Simulation summary

Crystal; Symmetry; System; Method; Remark; Result
monoclinic InGaZnO4 (IGZO); P2/m, No. 10; Ga_{i} center, Ga and Zn ordered in rows, charge +3, atom: O with 1 Zn at 1.91 Å, 1 Ga at 2.00 Å and 2 In at 2.20 to 2.26 Å, 1.9 Å from the defect; HSE06 ΔSCF on r2SCAN geometries; "such values missed their lab check; metastable, as the same atoms form a lower defect"; "core-level O 1s binding-energy shift (relative to the same site in the perfect crystal) 1.26 eV; core-level O 1s binding-energy shift (relative to the mean over O's sites in the perfect crystal) 1.02 eV"
hydroxylated α-cristobalite SiO2(101) (single silanols, 4.9 OH/nm²); -; "O atom (in C6H19N3OTa; bonded to H and Ta; accepting 2 H bonds from O, donating an H bond to O) of the adsorbed product of the step O-Ta(NMe2)4* + H2O → O-Ta(NMe2)3(OH)* + HNMe2 (earlier: Ta(NMe2)5 binds at O-H and loses NMe2 as HNMe2), coverage 0.61 per nm²"; r2SCAN ΔSCF on r2SCAN+rVV10 geometries; "not checked against measurements; the product may have lower forms"; "core-level O 1s binding-energy shift (relative to O bonded to 2 H in gaseous H2O) -3.08 eV; initial-state part of the O 1s shift (relative to O bonded to 2 H in gaseous H2O) 0.04 eV; final-state (screening) part of the O 1s shift (relative to O bonded to 2 H in gaseous H2O) -3.12 eV"